First-principles data

* cubic Ir (iridium) (Fm-3m, No. 225), solute Si on the (111) surface, (332) vicinal, no reconstruction, step B (close-packed, triangular microfacet), 12.5 Å terraces, 1 Si/8.1 Å of step: RPBE on rescaled PBEsol geometries (remark: the same calculation in r2SCAN+rVV10 missed its lab check) binding energy to the step (from its best terrace site to its best step site, positive if it gathers at steps) 0.60 eV, change in the step energy per length (on moving the Si from the terrace to the step) -73 meV/Å, log10 of the ratio of its best step site's occupancy to its best terrace site's (dilute Boltzmann estimate at 25 °C) 10.2, log10 of the ratio of its best step site's occupancy to its best terrace site's (dilute Boltzmann estimate at 200 °C) 6.4, log10 of the ratio of its best step site's occupancy to its best terrace site's (dilute Boltzmann estimate at 400 °C) 4.5
* Rh (Fm-3m), adsorbed atomic Cl on the (111) surface, unreconstructed, with the B step (close-packed, with a triangular microfacet), on the vicinal (332) surface with terraces 12.3 Å wide, one Cl per 8.0 Å of step: r2SCAN+rVV10 on rescaled PBEsol geometries (remark: this method missed its lab check; run without spin, though the metal is nearly magnetic) binding energy to the step (from its best terrace site to its best step site, positive if it gathers at steps) 0.18 eV, change in the step energy per length (on moving the Cl from the terrace to the step) -23 meV/Å, log10 of the ratio of its best step site's occupancy to its best terrace site's (dilute Boltzmann estimate at 25 °C) 3.1, log10 of the ratio of its best step site's occupancy to its best terrace site's (dilute Boltzmann estimate at 200 °C) 1.9, log10 of the ratio of its best step site's occupancy to its best terrace site's (dilute Boltzmann estimate at 400 °C) 1.4